Calculated properties

SnTi₂Ba₃O₉ (Cmmm, #65), biaxially strained by -1% in the (001) plane / rigid-ion Morse (force field) / mean atomic volume 13.1 A^3/atom
Al2Te3 (R-3c) / CHGNet 0.3.0 (machine-learned potential) / mean atomic volume 28.0 A^3/atom
Ti₂HfSiO₈ (C2/m, #12), biaxially strained by +2% in the (001) plane / DFT (PBE) (remark: doubtful) / electron effective mass 1.31 m0
InCoNb₂S₂ (Pm, #6) / PET-OMat-S (machine-learned potential) (remark: without LO-TO splitting) / highest optical phonon frequency at Γ 379 cm⁻¹